Simulation summary

Formula; System; Method; Remark; Core-level Mg 2p3/2 binding energy (from the vacuum level of the adsorbate-free surface, calibrated to one measured line) [eV]
bare MgO (100) substrate; "surface Mg atom (bonded to 5 O, and to O of the adsorbate; 0.1 Å above the adsorbate-free surface's top heavy atom) beside intact adsorbed acetic acid, surface coverage 0.71 nm⁻²"; HSE06 ΔSCF on r2SCAN+rVV10 geometries; "its calibration, in a metal, may not carry over; at best metastable, as a reacted form is lower"; 53.78